First-principles data

* gas-phase dissociation Al(nBu)Cl2 → Al(nBu)Cl + Cl: PBE0-D3(BJ)//ωB97X-D3(BJ) (remark: not checked against measurements) BDE(0 K) 5.00 eV
* C dangling bond on a top-layer C_Si antisite back-bonded to three C atoms near the polar-face SiO₂/4H-SiC interface (model 4), 0.9 Å into the 4H-SiC from interface 1, the Si face, (0001), of 4H-SiC against SiO2, total charge 0, reaction: C-H → bare C + H in a nearby bond: RPBE + transition-state theory with a kT/h prefactor (remark: one path at one site in one model; the same calculation in HSE06 missed its lab check) order of magnitude, log10(k/s⁻¹), of the forward rate with zero-point vibrational energy correction at 125 °C -40.8, order of magnitude, log10(k/s⁻¹), of the forward rate with zero-point vibrational energy correction at 400 °C -18.6